1. GeSb2Se4, sheet, two layers, turned 180°, Se over Ge: DFT-LDA (remark: doubtful) work function 5.7 eV
2. MgCdZn2O4 (P-4m2), 1 + 1 superlattice: SevenNet-l3i5 (machine-learned potential) Hill-averaged shear modulus G_H 32.58 GPa, VRH Young's modulus 89.49 GPa, elastic stiffness c11 178.4 GPa, elastic stiffness c12 66.48 GPa, elastic stiffness c13 107.5 GPa, elastic stiffness c33 139.6 GPa
3. BiLuPSc (#10), superlattice with 1/1 periodicity: DFT (PBEsol) ΔE_f -1.1 eV atom⁻¹
4. AlN (F-43m): DFT (PBE) electron effective mass 0.37 m0
5. Fe-Ni-Pt compound Fe2NiPt (#47): SevenNet-l3i5 (machine-learned potential) (remark: doubtful: it relaxed to a cell whose proportions differ from the given one's by over 8%) compression modulus 169 GPa
6. CuPt-ordered Ga2AsSb (R3m): r2SCAN meta-GGA calculated E_g 0.0 eV; vs expt.: GaAs0.5Sb0.5 (alloy, F-43m): band gap 0.81 eV
7. Co-Ni compound Co3Ni (#44): SevenNet-l3i5 (machine-learned potential) volume per atom 11 Å³ per atom
8. SnZnSe2 (tin zinc selenide), 2D slab, bilayer, parallel stacking, Se over Zn: PBE+D3(BJ) (remark: doubtful) IP 6.1 eV
9. CNNbTa (#51), superlattice with 1/1 periodicity: DFT (PBE) mean interatomic distance between carbon and its 6 nearest neighbouring atoms 2.224 angstrom
10. HgZnS2 (mercury zinc sulfide) (#160): DFT-LDA volume per atom 21 Å³ per atom
11. molybdenum ditelluride (MoTe2), 2D slab: rev-vdW-DF2 calculated E_g 1.1 eV
12. C4Si2TaW (#82), superlattice with 1/1 periodicity: DFT (PBEsol) volumetric mass density 8.238 g/cc, mean NN distance 1.936 angstrom, lattice parameter along the a axis 4.649 angstrom, lattice constant c 8.748 angstrom, mean interatomic distance between tungsten and its 4 nearest neighbouring atoms 2.030 angstrom, mean interatomic distance between tantalum and its 4 nearest neighbouring atoms 2.092 angstrom
13. InS, sheet, two layers, turned 180°, S over S: optB88-vdW electron affinity 5.2 eV
14. Bi2SeTe2, 2D slab, bilayer, parallel stacking, Te over Bi: vdW-DF-cx IP 5.2 eV
15. Ru-Co-Ni compound RuCoNi (#156): DFT (PBE) near-Fermi-level density of states (DOS, window half-width ≈ 0.4 eV) 1.487 states/eV per atom, spin polarization P close to the Fermi level -20.34 %, maximum spin magnetic moment on a single atom 1.543 μ_B
16. In2PSb (P-4m2): r2SCAN meta-GGA volume per atom 30 Å³ per atom
17. 3C-gallium phosphide: DFT (PBEsol) electron effective mass 0.32 m0; vs expt.: electron mass 0.35 m_e (zincblende)
18. CuO2Sr2Te (#123): PBE+U near-Fermi-level density of states (DOS, window half-width ≈ 0.4 eV) 0.265 states/eV per atom
19. MnPb2Se2Te (#156): PET-OMat-S (machine-learned potential) compression modulus 43 GPa
20. gallium selenide (GaSe), 2D slab, two monolayers stacked with a 180° twist, selenium above gallium: r2SCAN+D3(BJ) calculated E_g 2.0 eV
21. Li-Sc compound LiSc (#123), superlattice with 3/3 periodicity: LAK calculated E_g 0.0 eV
22. Bi2Se2Te, 2D slab, two monolayers stacked with a 180° twist, selenium above tellurium: DFT (PBE) calculated E_g 0.8 eV
23. Hf-Zn-Cd compound HfZnCd (#74), superlattice with 1/1 periodicity: DFT (PBEsol) mean interatomic distance between cadmium and its 6 nearest neighbouring atoms 2.686 angstrom
24. Al2LaO6Sb (#123), superlattice with 2/2 periodicity: r2SCAN0+D4 calculated E_g 4.0 eV